Simulation summary

crystal; method; result
SiO2(100) [P41212]/CdS(110) [F-43m] stack; r2SCAN+rVV10 with HSE06 band edges; "valence band offset ΔEv (positive if lower in CdS) -2.84 eV; conduction band offset ΔEc (positive if lower in CdS) 2.60 eV"
CaWO4(001) [I41/a]/4H SiC(11-20) stack; r2SCAN+rVV10 with HSE06 band edges; "valence band offset ΔEv (positive if lower in SiC) -2.75 eV; conduction band offset ΔEc (positive if lower in SiC) -0.308 eV"
Ca2V2O7(100) [P-1]/HfGeO4(001) [I41/a] stack; r2SCAN+rVV10 with HSE06 band edges; "valence band offset ΔEv (positive if lower in HfGeO4) 0.000223 eV; conduction band offset ΔEc (positive if lower in HfGeO4) -1.73 eV"
NaBr(100) [Fm-3m]/Ge(110) [Fd-3m] stack, lattice match 2; r2SCAN+rVV10 with HSE06 band edges; "valence band offset ΔEv (positive if lower in Ge) -2.79 eV; conduction band offset ΔEc (positive if lower in Ge) 1.88 eV"